Calculations on NaTiSe4 [P21/c] (+3% biaxial strain in the (010) plane, other dimensions held) with PBEsol (remark: without LO-TO splitting) yield a highest zone-center phonon frequency of 327 cm⁻¹. With vdW-DF-C09, we obtain for triclinic AuHSe [P-1, no. 2] (remark: without LO-TO splitting) a highest zone-center phonon frequency of 4022 cm⁻¹. Calculations on rhombohedral Zr₂V₃Cu [R-3m, no. 166] with PET-OMat-S (machine-learned potential) (remark: without LO-TO splitting) yield a highest zone-center phonon frequency of 263 cm⁻¹. With SevenNet-0 (machine-learned potential), we obtain for hexagonal HfZr₅N₆ [P-62m, no. 189] (remark: without LO-TO splitting) a highest zone-center phonon frequency of 557 cm⁻¹. With MACE-MPA-0 (machine-learned potential), we obtain for tetragonal Pd₈Tl [I4/mmm, no. 139] (remark: without LO-TO splitting) a highest zone-center phonon frequency of 170 cm⁻¹. With PBEsol, we obtain for tetragonal RbMg₄Bi₃ [P4/mmm, no. 123] (remark: without LO-TO splitting) a highest zone-center phonon frequency of 256 cm⁻¹. With MACE-MPA-0 (machine-learned potential), we obtain for GdMnRuGe2 [I-4m2] (remark: not the ground state; without LO-TO splitting) a highest zone-center phonon frequency of 253 cm⁻¹. Calculations on rhombohedral Cd₄MgIn₃ [R-3m, no. 166] with PET-OMat-S (machine-learned potential) (remark: without LO-TO splitting) yield a highest zone-center phonon frequency of 123 cm⁻¹. With PET-MAD-S 1.6 (machine-learned potential), we obtain for orthorhombic ordered CuCdS₀.₅Se₁.₅ [Cmmm, no. 65] (remark: without LO-TO splitting) a highest zone-center phonon frequency of 298 cm⁻¹. With r²SCAN+rVV10, we obtain for rhombohedral ordered Ge₀.₅Si₀.₅C [R3m, no. 160] (remark: without LO-TO splitting) a highest zone-center phonon frequency of 905 cm⁻¹. Calculations on Na2ZrTeO6 [R-3] with MACE-MPA-0 (machine-learned potential) (remark: without LO-TO splitting) yield a highest zone-center phonon frequency of 766 cm⁻¹. Calculations on tetragonal K₃SiCl₇ [P4/mbm, no. 127] with SevenNet-l3i5 (machine-learned potential) (remark: without LO-TO splitting) yield a highest zone-center phonon frequency of 422 cm⁻¹.